First-principles data

According to DFT-LDA, Nb substituting for Pb in alpha-PbO2 (space group Pbcn) (25% Nb) has a calculated energy gap between occupied and unoccupied states of 0.000 eV.

According to r²SCAN+SOC, a neutral C interstitial in Ti2GaC (space group R-3m) (64-atom cell, from the pure elements) has a formation enthalpy of 1.2 eV.